DFT results

Within RPBE, the (0001) surface of W2N3 (P63/mmc) is found to have an adsorption energy of O by RPBE of 0.13 eV.